DFT results

Calculations on Ag2Nb2(P2O7)3 [P6_3/m, hexagonal] with DFT (r2SCAN) yield an average Ag Bader charge of 0.79 e, an average Nb Bader charge of 3.03 e, an average P Bader charge of 3.88 e and an average O Bader charge of -1.47 e.
Calculations on YbCuBi [P63mc] with DFT (r2SCAN) yield an average Yb Bader charge of 1.33 e, an average Cu Bader charge of -0.34 e and an average Bi Bader charge of -0.99 e.
Calculations on CaAg2TeS4 [Imma, orthorhombic] with DFT (r2SCAN) yield an average Ag Bader charge of 0.50 e, an average Ca Bader charge of 1.50 e, an average Te Bader charge of 1.16 e and an average S Bader charge of -0.92 e.
Calculations on PuBrF6 [C2/m, monoclinic] with r²SCAN+rVV10 yield an average Pu Bader charge of 2.93 e, an average Br Bader charge of 0.57 e and an average F Bader charge of -0.58 e.
Calculations on LaPdPtIn [P-3m1, trigonal] with DFT (r2SCAN) yield an average La Bader charge of 1.59 e, an average Pd Bader charge of -0.80 e, an average Pt Bader charge of -1.21 e and an average In Bader charge of 0.43 e.
Calculations on C12H15ClN4O8 [P-1, triclinic] with r²SCAN+rVV10 yield an average C Bader charge of 0.32 e, an average H Bader charge of 0.12 e, an average O Bader charge of -0.67 e, an average N Bader charge of -0.02 e and an average Cl Bader charge of -0.30 e.
Calculations on Y3Se [P-6m2, hexagonal] with r²SCAN+rVV10 yield an average Y Bader charge of 0.57 e and an average Se Bader charge of -1.55 e.
With DFT (r2SCAN), we obtain for La2Ga [Immm, orthorhombic] an average La Bader charge of 0.72 e and an average Ga Bader charge of -1.43 e.
Calculations on BaCuTeF [P4/nmm, tetragonal] with DFT (r2SCAN) yield an average Ba Bader charge of 1.56 e, an average Cu Bader charge of 0.22 e, an average Te Bader charge of -0.92 e and an average F Bader charge of -0.86 e.
Calculations on LiBa2IO6 [Fm-3m, cubic] with DFT (r2SCAN) yield an average Li Bader charge of 0.93 e, an average Ba Bader charge of 1.62 e, an average I Bader charge of 3.59 e and an average O Bader charge of -1.29 e.
Calculations on CaSn2Sb [P4/mmm, tetragonal] with r²SCAN+rVV10 yield an average Ca Bader charge of 1.35 e, an average Sn Bader charge of -0.25 e and an average Sb Bader charge of -0.85 e.
With DFT (r2SCAN), we obtain for Mg4In4Sn5 [I4/m, tetragonal] an average Mg Bader charge of 1.43 e, an average In Bader charge of -0.39 e and an average Sn Bader charge of -0.83 e.
With DFT (r2SCAN), we obtain for Mg3NiRh2Zn3 [P-62m, hexagonal] an average Mg Bader charge of 1.58 e, an average Ni Bader charge of -0.71 e, an average Rh Bader charge of -1.73 e and an average Zn Bader charge of -0.19 e.
Calculations on In2HfF11 [Ibam, orthorhombic] with DFT (r2SCAN) yield an average In Bader charge of 2.28 e, an average Hf Bader charge of 2.98 e and an average F Bader charge of -0.69 e.
With DFT (r2SCAN), we obtain for URh6In [P4/mmm, tetragonal] an average U Bader charge of 1.46 e, an average Rh Bader charge of -0.38 e and an average In Bader charge of 0.80 e.
With DFT (r2SCAN), we obtain for SrCu2InS4 [I-42m, tetragonal] an average Sr Bader charge of 1.56 e, an average Cu Bader charge of 0.60 e, an average In Bader charge of 1.33 e and an average S Bader charge of -1.02 e.
With DFT (r2SCAN), we obtain for ThOSe [P4/nmm, tetragonal] an average Th Bader charge of 2.54 e, an average O Bader charge of -1.37 e and an average Se Bader charge of -1.17 e.
With r²SCAN+U, we obtain for KPuSn2Cl8 [P-1] an average K Bader charge of 0.88 e, an average Pu Bader charge of 2.08 e, an average Sn Bader charge of 1.35 e and an average Cl Bader charge of -0.71 e.
With r²SCAN+rVV10, we obtain for RbTlCdBr6 [P312, trigonal] an average Rb Bader charge of 0.86 e, an average Tl Bader charge of 1.18 e, an average Cd Bader charge of 1.10 e and an average Br Bader charge of -0.52 e.
With DFT (r2SCAN), we obtain for Sr5Pa5O18 [P-1, triclinic] an average Sr Bader charge of 1.64 e, an average Pa Bader charge of 2.94 e and an average O Bader charge of -1.27 e.
With r²SCAN+U, we obtain for K9Fe2O7 [P213] an average K Bader charge of 0.80 e, an average Fe Bader charge of 1.39 e and an average O Bader charge of -1.42 e.
With DFT (r2SCAN), we obtain for Li4Y3PuSe8 [R-3m, rhombohedral] an average Li Bader charge of 0.91 e, an average Y Bader charge of 1.96 e, an average Pu Bader charge of 1.72 e and an average Se Bader charge of -1.41 e.
With r²SCAN+rVV10, we obtain for C8H18N12 [P-1] an average C Bader charge of 0.61 e, an average H Bader charge of 0.21 e and an average N Bader charge of -0.72 e.
With DFT (r2SCAN), we obtain for Ba2PtCu [P21/m] an average Ba Bader charge of 1.13 e, an average Pt Bader charge of -1.57 e and an average Cu Bader charge of -0.69 e.